DFT results

Crystal, Symmetry, Case, Functional, Site-averaged magnesium 2p3/2 XPS binding energy calculated with a core hole [eV], Site-to-site spread in Mg 2p3/2 binding energy (max − min) [eV]
HgMgTeSe, R3m, element: Mg, "r2SCAN, with a core hole", 50.77, 0.00